Computed values

VWN2 [R-3m] / PBE (remark: doubtful) / average DOS within approximately ±0.2 eV of the Fermi level 0.788 states/eV per atom / mean Fermi speed 3.638 10⁵ m/s